DFT results

1. Si (Fd-3m), antimony on the silicon site at the undissociated screw dislocation, Burgers vector 1/2⟨110⟩, line along ⟨110⟩, core structure: glide set, reconstructed with a double period, one defect per 15.4 Å of line: HSE06 on r²SCAN geometries (remark: the same calculation in r2SCAN missed its lab check) binding energy to the dislocation (positive = attractive) at a Fermi level 0.22 eV above the VBM 0.26 eV, binding energy to the dislocation (positive = attractive) at a Fermi level 0.95 eV above the VBM 0.26 eV
2. TiN (Fm-3m), random distribution of C on the N sublattice, N-site fraction 6%, overall site fraction 2.9/100, no phonons, direction-averaged: PBEsol + Kubo-Greenwood (remark: not checked against measurements; the extrapolation to zero broadening is over 20% unsure) residual resistivity ρ0 2.4 μΩ-cm, ratio of residual resistivity ρ0 to defect content 0.83 μΩ cm per % of sites
3. clean Pt(111), reaction Ru(tmm)(CO)3 → C7H5O3Ru* + H* (by C-H scission; Ru(tmm)(CO)3 = tricarbonyl(trimethylenemethane)ruthenium) at a full inhibitor layer of (dimethylamino)trimethylsilane (bound by SiMe3(NMe2) → SiC5H14N* + ½ H2; 1.8 per nm²), A = 1.67 nm² per cell: r²SCAN+rVV10 (remark: the inhibitors move aside, over an unknown barrier) r‡(C–H) for the reacting atoms 1.48 Å, r‡(H–Pt) for the reacting atoms 1.61 Å, r‡(C–Pt) for the reacting atoms 2.07 Å
4. gas-phase ion-pair formation e⁻ + MoO(Me-amd)2 → MoO(Me-amd)⁺ + Me-amd⁻ + e⁻, Me-amd: N,N'-dimethylacetamidinato: ωB97M-V//ωB97X-D3(BJ) (remark: not checked against measurements) thermochemical threshold at 0 K 9.24 eV